## RaCdSbF in P4/nmm, neutral point defect Va_F, 32-atom host supercell
r2SCAN results
remark: doubtful
total magnetic moment per cell: 0.500 Bohr magnetons
maximum spin magnetic moment on a single atom: 0.012 Bohr magnetons